First-principles data

MgMnSbO$_6$ (space group P$\bar{3}$1c) by r2SCAN+U => rms thermal displacement of O atoms parallel to c at 298 K 0.092 angstrom, rms thermal displacement of O atoms normal to the c axis at 298 K 0.079 angstrom